PBE+D3(BJ) gives a neutral Ge-on-Si antisite (site 1 of 2) in Si3GeO8 [C2] (24-atom cell, from the pure elements) an E_form of 3.7 eV. PET-MAD-S 1.6 (machine-learned potential) predicts that a neutral missing nitrogen atom in rhombohedral InAlNSb [R3m] (28-atom simulation cell, with respect to the elemental phases) has an E_form of 0.7 eV. LDA gives a neutral Te-on-Sb antisite (site 2 of 2) in a sheet of GeSb2Te4 (28-atom cell, from the pure elements) (remark: doubtful: it includes the strain energy of another functional's geometry) an E_form of 0.9 eV. PET-OMat-S (machine-learned potential) gives a neutral tellurium antisite on the molybdenum site in 2H-molybdenum(IV) telluride [P6_3/mmc] (-2% biaxial (0001) strain, 24-atom supercell, Te-rich conditions) (remark: doubtful: it includes the strain energy of another functional's geometry) an E_form of 2.8 eV. optB88-vdW predicts that a neutral missing hafnium atom (site 3 of 3) in trigonal Hf5NbC6 [P-3m1] (48-atom simulation cell, with respect to the elemental phases) (remark: doubtful: it includes the strain energy of another functional's geometry) has an E_form of 8.3 eV. GGA-PBE predicts that a neutral W vacancy (next to 4 S and 2 Se) in a sheet of W3S5Se (27-atom cell, from the pure elements) (remark: doubtful: it includes the strain energy of another functional's geometry) has an E_form of 6.2 eV. PBE+D3(BJ) predicts that a neutral germanium antisite on the selenium site (next to 1 Ge and 2 Sn) in monoclinic Sn2GeSe6 [C2/m] (27-atom simulation cell, with respect to the elemental phases) has an E_form of 0.3 eV. PBE+D3(BJ) gives a neutral sulfur antisite on the molybdenum site in hexagonal MoWS4 [P-6m2] (24-atom simulation cell, with respect to the elemental phases) an E_form of 5.9 eV. r²SCAN predicts that a neutral C vacancy (site 2 of 2) in ZrTa2C3 [Immm] (30-atom cell, from the pure elements) has an E_form of 0.7 eV. GGA-PBEsol gives a neutral Si vacancy (site 1 of 6) in SiGe [Cm] (36-atom cell, Si-rich) an E_form of 3.0 eV. SevenNet-0 (machine-learned potential) predicts that a neutral missing ruthenium atom (site 2 of 2) in C14 Laves phase ZrRu2 (36-atom supercell, Ru-rich conditions) has an E_form of 1.9 eV. r2SCAN+D3(BJ) predicts that a neutral missing cadmium atom in rhombohedral cadmium dichloride (CdCl2) [R-3m] (48-atom supercell, Cd-rich conditions) has an E_form of 6.5 eV. vdW-DF-cx gives a neutral missing sulfur atom in zinc-blende ZnS (32-atom supercell, Zn-rich conditions) (remark: doubtful: it includes the strain energy of another functional's geometry) an E_form of 2.3 eV. LDA gives a neutral copper interstitial defect in cubic aluminum monophosphide (54-atom supercell, P-rich conditions) (remark: doubtful: it includes the strain energy of another functional's geometry) an E_form of 1.6 eV. PET-MAD-S 1.6 (machine-learned potential) gives a neutral lanthanum antisite on the rhodium site in hexagonal LaRh3B2 [P6/mmm] (36-atom simulation cell, with respect to the elemental phases) an E_form of 3.7 eV. r²SCAN gives a neutral missing silicon atom in cubic VPtSi [F-43m] (24-atom simulation cell, with respect to the elemental phases) (remark: doubtful) an E_form of 2.5 eV.